{"compound": "CuNi3O6", "space_group": "Cmmm", "method": "r2SCAN+DMFT at 600 K, paramagnetic", "DMFT instantaneous local magnetic moment [μ_B]": 1.32, "DMFT-calculated electronic gap of the paramagnet [eV]": 0.0}
{"compound": "Cr2Th3N6", "space_group": "I4/mmm", "method": "PBEsol+DMFT at 600 K, paramagnetic", "DMFT instantaneous local magnetic moment [μ_B]": 2.49, "DMFT persistent local moment [μ_B]": 1.85, "DMFT-calculated electronic gap of the paramagnet [eV]": 0.0}
{"compound": "CMnMo", "space_group": "P2_1/c", "system": "double counting: fixed, bands: r2scan, kelvin: 600", "method": "r2SCAN+DMFT at 600 K with a fixed double counting, paramagnetic", "DMFT instantaneous local magnetic moment [μ_B]": 2.64}
{"compound": "CrGa3N3V5", "space_group": "P3m1", "method": "r2SCAN+DMFT at 600 K, paramagnetic", "DMFT instantaneous local magnetic moment [μ_B]": 3.76, "DMFT persistent local moment [μ_B]": 3.49, "DMFT-calculated electronic gap of the paramagnet [eV]": 0.0}